Computed values

Task: estimate the HSE06 result for Ag_Au in tetragonal Ca4AuBi3 [P4/mmm] (substituted fraction x = 1/4) (remark: doubtful).
Answer: density of states within about 0.4 eV of the Fermi energy 0.231 states/eV per atom